First-principles data

We ran r²SCAN on AlCu2InNi2Zr2 in P-4m2 and found that its nearest-neighbour bond length d(Ni–Al) is 2.64 Å, its nearest-neighbour bond length d(Zr–Cu) is 2.64 Å, its nearest-neighbour bond length d(Zr–Ni) is 2.64 Å and its nearest-neighbour bond length d(Cu–In) is 2.76 Å.

We ran r²SCAN on Cs2H5MgRb in Immm and found that its nearest-neighbour bond length d(Mg–H) is 2.03 Å, its nearest-neighbour bond length d(Cs–H) is 2.94 Å and its nearest-neighbour bond length d(Rb–H) is 3.12 Å.